DFT results

| compound | case | theory | remark | Bader charge of the Zr atom [e] | total Bader charge of the ligands [e] | outward displacement of the Zr atom [Å] | length of the Zr atom's shortest bond to the surface [Å] | number of the Zr atom's remaining bonds to the surface |
|---|---|---|---|---|---|---|---|---|
| m-ZrO2(-111), clean surface | top Zr atom (originally bonded to 6 O) carrying 3 SCH3 (the surface has 3 H on its O atoms), 1.33 nm² cell | r2SCAN+rVV10 | a state may be metastable | 2.51 | -1.74 | 0.14 | 2.04 | 4 |
| ZrF4 in the amorphous phase | top Zr atom (originally bonded to 6 F) carrying 1 TMEDA (TMEDA = tetramethylethylenediamine), 1.39 nm² cell | r2SCAN+rVV10 | one site of one small amorphous model | 2.81 | 0.30 | 0.03 | 2.11 | 5 |